First-principles data

compound, space group, theory, result
LiCuS, #63, r2SCAN+rVV10, min. optical phonon freq. (Γ point) -84 1/cm; highest zone-centre phonon wavenumber with the longitudinal-optical (LO) correction 450 1/cm
Sr2Cu2Br, #187, r2SCAN, min. optical phonon freq. (Γ point) 52 1/cm; ω_max(Γ) without LO-TO splitting 182 1/cm
YTeCl, #11, r2SCAN+D4, min. optical phonon freq. (Γ point) 39 1/cm; highest zone-centre phonon wavenumber with the longitudinal-optical (LO) correction 252 1/cm
BiPO4, P21/m, r2SCAN+D4, min. optical phonon freq. (Γ point) 50 1/cm; highest zone-centre phonon wavenumber with the longitudinal-optical (LO) correction 1167 1/cm; lowest principal value of static εr 9.54
KTlCl2, #139, r2SCAN+rVV10, min. optical phonon freq. (Γ point) 33 1/cm; highest zone-centre phonon wavenumber with the longitudinal-optical (LO) correction 194 1/cm; mean polar phonon frequency 74 1/cm
Tl2I3Br, I4mm, r2SCAN+rVV10, min. optical phonon freq. (Γ point) 20 1/cm; highest zone-centre phonon wavenumber with the longitudinal-optical (LO) correction 169 1/cm
germanium diiodide (GeI2), #62, r2SCAN+rVV10, min. optical phonon freq. (Γ point) 23 1/cm; highest zone-centre phonon wavenumber with the longitudinal-optical (LO) correction 176 1/cm
CuInGeS4, I-4, r2SCAN+rVV10, min. optical phonon freq. (Γ point) 82 1/cm; highest zone-centre phonon wavenumber with the longitudinal-optical (LO) correction 401 1/cm
Cs2LiScCl6, Fm-3m, r2SCAN+rVV10, min. optical phonon freq. (Γ point) 60 1/cm; highest zone-centre phonon wavenumber with the longitudinal-optical (LO) correction 342 1/cm; mean polar phonon frequency 131 1/cm
MgAl2Se4, #166, r2SCAN+rVV10, min. optical phonon freq. (Γ point) 42 1/cm; highest zone-centre phonon wavenumber with the longitudinal-optical (LO) correction 481 1/cm; lowest principal value of static εr 6.42
ZnGeP2S6, R3, r2SCAN+D4, min. optical phonon freq. (Γ point) 17 1/cm; highest zone-centre phonon wavenumber with the longitudinal-optical (LO) correction 594 1/cm; lowest principal value of static εr 12.37
thallium(I) arsenate (Tl3AsO4), #173, r2SCAN+rVV10, min. optical phonon freq. (Γ point) 37 1/cm; highest zone-centre phonon wavenumber with the longitudinal-optical (LO) correction 817 1/cm
calcium cyanamide (CaCN2), #166, r2SCAN+rVV10, min. optical phonon freq. (Γ point) 253 1/cm; highest zone-centre phonon wavenumber with the longitudinal-optical (LO) correction 2224 1/cm
calcium chlorite (Ca(ClO2)2), #68, r2SCAN+rVV10, min. optical phonon freq. (Γ point) 125 1/cm; highest zone-centre phonon wavenumber with the longitudinal-optical (LO) correction 891 1/cm
TlSeCN, #57, r2SCAN+rVV10, min. optical phonon freq. (Γ point) 28 1/cm; highest zone-centre phonon wavenumber with the longitudinal-optical (LO) correction 2079 1/cm
BiAsTeS2, R3m, r2SCAN+rVV10, min. optical phonon freq. (Γ point) 42 1/cm; highest zone-centre phonon wavenumber with the longitudinal-optical (LO) correction 268 1/cm; mean polar phonon frequency 76 1/cm